Computed values

## low-density amorphous InGaZnO4 (5.53 g/cm³), In atom (neighbours O at 2.10, 2.11, 2.12, 2.14 and 2.23 Å; nearest metal Ga at 2.94 Å; 2.54 Å from the defect) at an O vacancy (charge +1; the missing O was bonded to 2 In, 1 Ga and 1 Zn; nearest metals Ga at 1.7 Å, Zn at 2.0 Å, In at 2.5 Å, In at 2.9 Å and Ga at 3.2 Å)
LAK on r²SCAN geometries results
remark: not checked against measurements; a learned potential made the glass; the isotropic part lacks core polarization; this form is never the stable one in HSE06
¹¹⁵In Fermi contact hyperfine coupling: 63.0 MHz
¹¹⁵In A-tensor principal value (smallest by absolute value): 53.0 MHz
A_mid(¹¹⁵In) (hyperfine principal value of intermediate magnitude): 55.0 MHz
A_max(¹¹⁵In) (hyperfine principal value of largest magnitude): 80.0 MHz